Simulation summary

Formula & Symmetry & Functional & Result \\
\hline
Ba-Pd-In compound Ba$_{4}$Pd$_{4}$In & No. 86 & DFT (r2SCAN) & heat of formation -0.54 eV/atom \\
indium telluride In$_{2}$Te$_{3}$ & No. 44 & r2SCAN+rVV10 & average Bader charge of In 0.80 e; average Bader charge of Te -0.53 e \\
C$_{14}$H$_{18}$ & No. 14 & r2SCAN+rVV10 & B/G 1.89; longitudinal sound velocity 4.05 km s⁻¹; transverse acoustic velocity 2.25 km s⁻¹; average speed of sound 2.51 km s⁻¹; Θ$_{D}$ 373 K; amorphous limit of the lattice thermal conductivity 1.2 W/(m K) \\
HfCuGe & Pnma & DFT (r2SCAN) & G-modulus 77.6 GPa; Young modulus 199 GPa; Poisson coefficient 0.28; density 11.1 g/cm³; B 153 GPa; universal anisotropy factor A$_{U}$ 0.29 \\
Zn-Ga-Al compound Zn$_{3}$GaAl & No. 186 & DFT (r2SCAN) & V/N 15.3 A^3/atom \\
magnesium tin bromide MgSn$_{2}$Br$_{6}$ & No. 12 & r2SCAN+rVV10 & average Bader charge of Mg 1.71 e; average Bader charge of Sn 1.18 e; average Bader charge of Br -0.68 e \\
Ce-Ru-Al compound Ce$_{5}$Ru$_{3}$Al$_{2}$ & No. 146 & DFT (r2SCAN) & Ce 5d orbital occupancy per atom 2.3; centroid of the occupied Ce 5d PDOS (E$_{F}$ = 0) -2.14 eV; Ce 4f orbital occupancy per atom 1.1; centroid of the occupied Ce 4f PDOS (E$_{F}$ = 0) -0.76 eV; Ru 4d orbital occupancy per atom 7.3; centroid of the occupied Ru 4d PDOS (E$_{F}$ = 0) -2.50 eV \\
francium silver neptunium selenide FrAgNpSe$_{3}$ & No. 63 & r2SCAN+rVV10 & closest Ag–Se contact distance 2.59 angstrom; closest Np–Se contact distance 2.86 angstrom; closest Fr–Se contact distance 3.67 angstrom \\
Nb-Pd-Cu compound NbPdCu$_{2}$ & No. 59 & DFT (r2SCAN) & plasma energy 3.85 eV; rms electron group velocity at E$_{F}$ 3.83 ×10⁵ m/s; electrical resistivity times electron MFP 13.4 ×10⁻¹⁶ Ω m²; plasma frequency along the direction where it is lowest 2.76 eV; ω$_{p}$,max 4.91 eV; ρλ product along the best axis 8.61 ×10⁻¹⁶ Ω m² \\
lanthanum rhodium boride LaRh$_{2}$B$_{2}$ & No. 70 & DFT (r2SCAN) & interband imaginary permittivity ε″ at 0.5 eV 51; interband imaginary permittivity ε″ at 0.75 eV 25; interband imaginary permittivity ε″ at 1 eV 16; interband imaginary permittivity ε″ at 1.25 eV 13; interband imaginary permittivity ε″ at 1.5 eV 13; interband imaginary permittivity ε″ at 2 eV 13 \\
CaLaAl3O7 & Cmm2 & DFT (r2SCAN) & average Bader charge of Ca 1.65 e; average Bader charge of La 2.23 e; average Bader charge of Al 2.55 e; average Bader charge of O -1.65 e \\
barium cerium palladium arsenide BaCePd$_{2}$As$_{2}$ & No. 164 & hybrid DFT (HSE06) & max. abs. magnetic moment per Ce atom (within atomic spheres) 0.99 μB \\